Calculated properties

Calculations on the gas-phase dissociative ionization e⁻ + MoMeCl3 → MoMeCl2⁺ + Cl + 2 e⁻ with CCSD(T)//ωB97X-D3(BJ) (remark: not checked against measurements) yield a thermochemical threshold energy at 0 K of 12.11 eV.